* bare Ru(0001), surface Ru atom (bonded to 9 Ru, and to W of the adsorbate; level with the adsorbate-free surface's top heavy atom; one of 2 alike) beside the adsorbed product of the step WCl4* → WCl3* + Cl* (earlier: WCl5 dissociates at its bond to Cl), coverage 0.99 per nm²: r2SCAN on r2SCAN+rVV10 geometries (remark: the product may have lower forms) Bader charge of Ru (ground state) -0.14 e, Bader charge of Ru (with the core hole, counting its charge) -0.43 e, range of the initial-state Ru 3d5/2 shifts over the like atoms (highest less lowest) 0.10 eV